Computed values

Co10 Ni1 Pd5 (space group Pm, no. 6), ε_[001] = +2%, uniaxial; DFT (PBEsol); cell volume per atom 12.0 Å3/atom
C15 LaAl2; PET-OMat-S (machine-learned potential); cell volume per atom 22.6 Å3/atom